Computed values

PBEsol+DMFT gives Cd incorporated on the Zn sublattice in antiperovskite CCo$_{3}$Zn (12.5% Cd substitution) a largest lasting magnetic moment of any d shell in the paramagnetic regime of 0.388 μ_B and a max. instantaneous d moment of 1.443 μ_B.
PET-OMAD-S (machine-learned potential) gives the (100) facet of tetragonal CaY$_{2}$Zn$_{2}$ in P4/mbm (12.3 Å thin film) a surface energy γ of 0.91 J m-2.
r2SCAN0 predicts that Sn incorporated on the Cr sublattice in monoclinic CrNa$_{2}$O$_{4}$Sc in P2/m (1-in-4 replacement) has a computed widest band gap in the vicinity of the Fermi level of 3.349 eV, a computed HOMO-LUMO energy gap ΔE$_{HL}$ of 1.753 eV, a net spin magnetisation per cell of 8 μ_B and a largest single-site spin moment (m$_{max}$) of 2.663 μ_B.
HSE06 predicts that the (100) facet of tetragonal AgO$_{4}$PZn in I-4 (12.8 Å thin film) has a surface energy γ of 0.54 J m-2.
r²SCAN gives the (10-11) facet of rhombohedral CuIn$_{4}$Pd$_{2}$ in R-3m (10.9 Å thin film) an electronic DOS in a window of about ±0.2 eV centered on the Fermi energy of 0.371 states/eV per atom.
PBEsol+DMFT predicts that Ta substituting for Ti in MoSi2-type Ti2Pd in I4/mmm (1 in 18) has a largest lasting magnetic moment of any d shell in the paramagnetic regime of 0.126 μ_B and a max. instantaneous d moment of 1.666 μ_B.
PBEsol gives monoclinic As$_{2}$La$_{8}$NPS$_{3}$ in C2/m a computed electronic band gap of 0.00 eV.
When O4SiZn2 (R-3) is measured, the formation enthalpy is -2.4233 eV/atom (298 K). MACE-MPA-0 (machine-learned potential) gives alpha-O$_{4}$SiZn$_{2}$ a formation energy from the elements of -2.20 eV/atom.